Calculated properties

a-HfO2 with a surface OH coverage of 6.7 per nm², reaction O-[C3H9Si]* + ZnEt2 → O-ZnEt* + [C3H9Si]Et (ZnEt2 = diethylzinc) at a full inhibitor layer of (dimethylamino)trimethylsilane (bound by SiMe3(NMe2) + H* → SiC3H9* + C2H7N; 2.5 per nm²), 1.19 nm² cell by r2SCAN+rVV10 (remark: one patch of a glass that a learned potential made) => Bader charge on the reacting O atom in the transition state -1.50 e, Bader charge on the reacting Si atom in the transition state 2.94 e, Bader charge on the reacting Zn atom in the transition state 1.02 e, Bader charge on the reacting C atom in the transition state -0.54 e
bare W(110) slab, MoOF4 adsorbed on a full inhibitor layer of butanethiol (bound by BuSH → C4H9S* + ½ H2; 6.1 per nm²), 1.48 nm² cell by transition-state theory on optB88-vdW//r2SCAN+rVV10 (remark: not checked against measurements; the adsorbed precursor is ionized, so this holds only at about one per cell; with estimated vibrations) => Ea(molecular desorption, 400 °C) in the Arrhenius rate law 1.08 eV, log10 of the molecular desorption rate constant in s⁻¹ at 250 °C 5.5, log10 of the molecular desorption rate constant in s⁻¹ at 400 °C 7.8, log10 of the molecular desorption rate constant in s⁻¹ at 550 °C 9.3
amorphous Si3N4 with 4.3 NH2 and 4.3 NH per 100 Å² of surface, bis(ethylcyclopentadienyl)ruthenium adsorbed on a full inhibitor layer of phenol (bound by phenol → C6H5O* + H*; 1.7 per nm²), 1.16 nm² cell, gas at 10 Pa by transition-state theory on optB88-vdW//r2SCAN+rVV10 (remark: not checked against measurements; one patch of a glass that a learned potential made; the slab has a lower form; with estimated vibrations) => log10 θ_mol,eq (fractional, non-reactive) at 250 °C -2.5
TiN(111), with a full layer of F in the places of the next N, MoOCl4 adsorbed, 0.93 nm² cell by rev-vdW-DF2//r2SCAN+rVV10 (remark: not checked against measurements; includes a rearrangement of the surface) => non-dissociative adsorption energy (negative if bound) -0.52 eV
bare Cu(111) slab, reaction HfCl4 → HfCl3* + Cl* at a full inhibitor layer of pinacolborane (bound by HBpin → BC6H12O2* + ½ H2; 2.7 per nm²), less one molecule per cell,, 1.48 nm² cell, gas at 10 Pa by transition-state theory on optB88-vdW//r2SCAN+rVV10 (remark: not checked against measurements; an unconfirmed saddle; the inhibitors move aside, over an unknown barrier; with estimated vibrations) => Arrhenius Ea of the reaction from the adsorbed state at 250 °C 0.28 eV, log10 of the surface reaction rate constant relative to the adsorbed state, k in s⁻¹, T = 250 °C 10.5, lg(k_rev/s⁻¹), T = 250 °C 7.8, log10 of the forward rate per site in s⁻¹ at 250 °C, ignoring the reverse reaction 4.1
methylated amorphous SiO2 (a model of SiOCH), with 2.8 Si-CH3 and 1.4 OH per nm², reaction O-H* + Mn(iPr-amd)2 → O-Mn(iPr-amd)* + HiPr-amd (Mn(iPr-amd)2 = bis(N,N'-diisopropylacetamidinato)manganese), 1.45 nm² cell by ωB97M-V//r2SCAN+rVV10 (remark: not checked against measurements; one patch of a glass that a learned potential made; the slab may have a lower form) => energy of the adsorbed products relative to the separated reactants -2.16 eV, E(separated products) − E(separated reactants) -0.36 eV, by-product desorption energy 1.80 eV
Cu2O(100) (5.6 bridging OH/nm², a model of copper's native oxide) after O-H* + WCl5 → O-WCl4* + HCl, with its product in place, H2 adsorbed, 1.43 nm² cell by r2SCAN+rVV10 => Δμ per cell on adsorption (positive for positive end outward) 0.10 e Å, ΔE_ZPE of adsorption 0.11 eV, harmonic ΔS of adsorption at 250 °C and 1 bar -101 J/(mol K)
bare Ru(0001) slab, reaction Ru(tmm)(CO)3 → Ru(tmm)(CO)2* + CO* (Ru(tmm)(CO)3 = tricarbonyl(trimethylenemethane)ruthenium) at a full inhibitor layer of pinacolborane (bound by HBpin → BC6H12O2* + ½ H2; 2.5 per nm²), 1.57 nm² cell, gas at 10 Pa by transition-state theory on optB88-vdW//r2SCAN+rVV10 (remark: not checked against measurements; from a constrained structure, not a true saddle; the inhibitors move aside, over an unknown barrier; the top may be a constrained point on the way into the layer; with estimated vibrations) => log10 of the surface reaction rate constant relative to the adsorbed state, k in s⁻¹, T = 250 °C -22.5
bare Co(0001), reaction [C3H9O3Si]* + HfCl4 → Cl* + [C3H9O3Si]HfCl3* at a full inhibitor layer of trimethoxy(propyl)silane (bound by Si(nPr)(OMe)3 → SiC6H15O3* + ½ H2; 1.4 per nm²), less one molecule per cell,, 1.47 nm² cell, gas at 10 Pa by transition-state theory on rev-vdW-DF2//r2SCAN+rVV10 (remark: not checked against measurements; a higher saddle may lie on the way; from a constrained structure, not a true saddle; with estimated vibrations) => log10 of the site-normalized net reaction rate in s⁻¹ at 150 °C, with competing channels neglected 4.1, log10 of the site-normalized net reaction rate in s⁻¹ at 250 °C, with competing channels neglected 3.9, log10 of the site-normalized net reaction rate in s⁻¹ at 350 °C, with competing channels neglected 3.6
GaN(0001), with OH on three in four of the top Ga atoms and H2O on the rest, full inhibitor layer of butanethiol (bound by BuSH + OH* → C4H9S* + H2O), 1.05 nm² cell, 2.9 molecules per nm² by r2SCAN+rVV10 (remark: another form might fill its gaps; the slab has a lower form; this layer may not form) => E_HOMO − E_vac of the slab -4.87 eV, conduction band minimum of the slab relative to vacuum -2.96 eV
OH-covered wurtzite CoO(0001) (5.7 bridging OH/nm²) as a model for the native oxide on Co, reaction RuCpEt(CO)2 → Ru(C5H5)Et(CO)* + CO (RuCpEt(CO)2 = dicarbonyl(cyclopentadienyl)(ethyl)ruthenium), 1.40 nm² cell, gas at 10 Pa by transition-state theory on r2SCAN+rVV10 (remark: this method missed its lab check on sticking probabilities; a higher saddle may lie on the way; with estimated vibrations) => lg(A/s⁻¹) for the forward reaction of the adsorbed reactant, T = 250 °C 11.9, log10 of the surface reaction rate constant relative to the adsorbed state, k in s⁻¹, T = 250 °C -4.8
amorphous WO3 with 4.1 OH per nm² (a model of tungsten's native oxide), tetrakis(dimethylamido)hafnium adsorbed on a full inhibitor layer of 3-hexyne (bound by hexyne + H* → C6H11*; 2.7 per nm²), 1.46 nm² cell by optB88-vdW//r2SCAN+rVV10 (remark: not checked against measurements; a structure isn't fully relaxed; one patch of a glass that a learned potential made) => non-dissociative adsorption energy (negative if bound) -0.96 eV
(2×1) oxygen-covered Mo(110) surface (½ ML in threefold sites), reaction MoO2Cl2 → MoOCl2* + O*, 1.12 nm² cell, gas at 10 Pa by transition-state theory on rev-vdW-DF2//r2SCAN+rVV10 (remark: this method missed its lab check on sticking probabilities; a bond of the adsorbed molecule is much longer than in the gas; a higher saddle may lie on the way; with estimated vibrations) => log10 of the surface reaction rate constant relative to the adsorbed state, k in s⁻¹, T = 250 °C 9.6
amorphous Al2O3 with a surface F density of 7.2 nm⁻², HfCl4 adsorbed on a full inhibitor layer of (dimethylamino)trimethylsilane (bound by SiMe3(NMe2) → SiMe3(NMe2)*; 0.9 per nm²), 1.11 nm² cell by ωB97M-V//r2SCAN+rVV10 (remark: not checked against measurements; includes a rearrangement of the surface; one patch of a glass that a learned potential made; the slab has a lower form) => non-dissociative adsorption energy (negative if bound) -1.54 eV
bare Ta(110), inhibitor layer of aniline (bound by aniline → C6H6N* + ½ H2), 1.23 nm² cell by r2SCAN+rVV10 (remark: this method missed its lab check on layers' densities and losses) => saturation packing density, limited by available sites or by a loss of over 2.0 eV in energy gain relative to the first molecule 2.4 molecules per nm²
bare NiAl(110) surface, reaction C4H9S* → C4H9* + S* at a full inhibitor layer of butanethiol (bound by BuSH → C4H9S* + ½ H2; 6.5 per nm²), 0.92 nm² cell by rev-vdW-DF2//r2SCAN+rVV10 (remark: r2SCAN+rVV10 missed its lab check on layers' densities and losses; the products may lie far above their lowest places) => ΔE_rxn to the adsorbed products 0.58 eV